Simulation summary

HSE06 run on LaAgZn₂ (#62) finished: theoretical band gap = 0.00 eV
vdW-DF3-opt1 run on MgNiO3 (Pnma) finished: theoretical band gap = 0.00 eV
HSE06 run on WIr₂Ga, (110) film, about 10 Å thick finished: theoretical band gap = 0.00 eV
r2SCAN run on PtCu₃(100) surface (#139), 9.3 Å film finished: theoretical band gap = 0.00 eV; vs experimental value: bulk PtCu3 (disordered fcc (A1), Fm-3m): band gap = 0 eV (metallic, no gap)